Calculated properties

reaction Ni(tmeda)Cl2(g) + Si2H6(g) → NiSi(s) + tmeda(g) + SiCl2(g) + 3 H2(g), tmeda: tetramethylethylenediamine by rev-vdW-DF2 (remark: this method missed its lab check, putting depositions too far uphill) -> electronic reaction energy -0.87 eV, reaction free energy with each gas at 1 bar (200 °C) -3.02 eV, reaction free energy with each gas at 1 bar (300 °C) -3.41 eV, reaction free energy with each gas at 1 bar (400 °C) -3.80 eV